Computed values

crystal; case; functional; remark; ΔEFS vs. DB⁰ + NH3(g) [eV]
dangling bond of O3≡Si• type near the SiO2/Si0.5Ge0.5(001) interface (Si0.5Ge0.5 strained to Si); 3.6 Å into the amorphous SiO2 from interface 2, total charge 0, reaction: Si• + NH3 → Si-NH2 + H; HISS; "one path at one site in one model; the bonds that change differ from those named; an end point may not be fully relaxed; the products have a lower arrangement; not checked against measurements"; -0.16
Ge dangling bond back-bonded to three Si atoms near the SiO2/relaxed Si0.75Ge0.25(001) interface; 0.5 Å into the Si0.75Ge0.25 from interface 2, total charge 0, reaction: Ge• + NH3 → Ge-NH2 + H; LC-ωPBE; "one path at one site in one model; the bonds that change differ from those named; the released atom ends up bonded, not free; an end point may not be fully relaxed; the products have a lower arrangement; not checked against measurements"; 1.47